Computed values

Crystal  Space group  Case  Functional  Remark  Result  experimental value
In2CaSi2  P4mm, tetragonal  biaxially strained by +1% in the (001) plane  r2SCAN  doubtful  electronic density of states near the Fermi level (within about 0.2 eV) 0.162 states/eV per atom  -
ordered Ga0.5Al0.5As  P3m1, trigonal  biaxially strained by -1% in the (0001) plane  AM05  -  volume per atom 22.5 Å³/atom  -
Ni7Pd  P2/m, monoclinic  biaxially strained by +1.5% in the (001) plane  PBEsol  -  lattice parameter a 4.371 Å; length of lattice vector b 2.555 Å; unit cell dimension c 8.171 Å; calculated density 9.582 g/cm^3; average distance from each atom to its closest neighbor 2.450 Å; shortest bond length from Pd to its first coordination sphere 2.531 Å  -
ordered Sc0.25In0.75N  P3m1, trigonal  -  r2SCAN  -  lowest optical phonon frequency at Γ (imaginary shown as negative) 68.02 cm⁻¹  -
gallium telluride  -  freestanding sheet, biaxial in-plane strain ε = +3%  PBE  -  ΔE vs. the undeformed cell 13.70 meV/atom; average in-plane stress σ_2D (+ tensile, − compressive) 1.883 N/m  -
Cr4AlCuS8  F-43m, cubic  biaxially strained by +1% in the (111) plane  PBEsol  -  net spin moment 0.85 μB/atom  -
BiInAgNi3  P3m1, trigonal  -  LDA (VWN)  -  computed E_gap 0.00 eV  -
h-magnesium oxide  P6_3/mmc, hexagonal  -  GW (G0W0 from PBE)  -  computed direct band gap 5.452 eV  MgO (Fm-3m): band gap 7.8 eV (direct)